Calculations on an H atom (neighbours Ga at 1.69 Å (which has 4 O), Ga at 1.85 Å (4 O); nearest O at 2.60 and 2.79 Å) at an O vacancy holding two H (charge +2; as one H on metal and a hydroxyl; the missing O was bonded to 2 Ga and 1 Zn; nearest metals Ga at 1.9 Å, Ga at 1.9 Å, Zn at 2.6 Å, In at 3.6 Å and Ga at 3.8 Å) in amorphous InGaZnO4 of low density (5.24 g/cm³) with HSE06 on r2SCAN geometries (remark: such values missed their lab check, which had only other elements; a learned potential made the glass) yield a ²H quadrupole coupling constant C_Q of 0.076 MHz and an asymmetry parameter η of the electric field gradient tensor of 0.10.